Al2 Mo1 Ni3 in No. 123 by BEEF-vdW → DOS within ~0.2 eV of EF 0.698 states/eV per atom, G_Hill 79.48 GPa, polycrystalline Young's modulus (Hill) 207.6 GPa, c11 256.8 GPa, c12 128.9 GPa, c13 155.6 GPa
C2 Ge2 Nb3 Sn1 in No. 25 by DFT-PBEsol → DOS within ~0.2 eV of EF 0.624 states/eV per atom
Cu3 Sn1 in No. 194, +3% (11-20) biaxial strain by DFT-PBEsol → DOS within ~0.2 eV of EF 0.282 states/eV per atom, ΔE vs. the undeformed cell 10.45 meV per atom, average in-plane stress (tensile positive) 4.339 GPa
ScAgCuIn in F-43m by HISS+SOC → DOS within ~0.2 eV of EF 0.265 states/eV per atom, average Fermi velocity 8.015 10⁵ m/s
Ge3 Si1 Ta2 in No. 5 by SCAN → DOS within ~0.2 eV of EF 0.289 states/eV per atom
Ca1 Ge2 Mg1 Rh2 in No. 99 by DFT (LDA) → DOS within ~0.2 eV of EF 0.458 states/eV per atom
Cd5 La1 in No. 191, at the lattice parameters of LaAg5 by DFT (LDA) → DOS within ~0.2 eV of EF 0.381 states/eV per atom
Al1 In2 Zr3 in No. 123 by DFT (LDA) → DOS within ~0.2 eV of EF 0.764 states/eV per atom
Ru3 Si4 W1 in No. 146 by optB88-vdW → DOS within ~0.2 eV of EF 0.623 states/eV per atom
B6 Sc2 W1 in No. 191 by TM → DOS within ~0.2 eV of EF 0.114 states/eV per atom
CoPtGe in F-43m, on the lattice of RhPtGe by DFT (LDA) → DOS within ~0.2 eV of EF 0.713 states/eV per atom, average Fermi velocity 4.107 10⁵ m/s, max. atomic spin moment ms 0.001 Bohr magnetons
La2Ni2I in P-6m2 by DFT-r2SCAN → DOS within ~0.2 eV of EF 0.955 states/eV per atom, free-carrier plasma energy averaged over all directions 2.407 eV, Drude plasma frequency for light polarized in the basal plane 2.772 eV, intraband plasma energy for polarisation parallel to the c axis 1.423 eV, direction-averaged resistivity scaling figure of merit (ρ0λ) 22.75 10⁻¹⁶ Ω m², ρλ figure of merit for basal-plane transport 17.51 10⁻¹⁶ Ω m²
Ga1 Sc2 Si2 in No. 127 by HISS → DOS within ~0.2 eV of EF 0.245 states/eV per atom
Ti2W3 in R-3m, +3% biaxial strain in the (0001) plane by DFT-PBEsol → DOS within ~0.2 eV of EF 1.184 states/eV per atom, ΔE vs. the undeformed cell 28.11 meV per atom, average in-plane stress (tensile positive) 9.141 GPa
Al6 Hf2 Y1 in No. 191 by DFT-HSE06 → DOS within ~0.2 eV of EF 0.275 states/eV per atom, G_Hill 76.35 GPa, polycrystalline Young's modulus (Hill) 184.2 GPa, c11 204.3 GPa, c12 49.60 GPa, c13 67.77 GPa
In1 Ni1 Sn1 in No. 139, at the lattice parameters of NiAuSn by DFT-PBEsol → DOS within ~0.2 eV of EF 0.350 states/eV per atom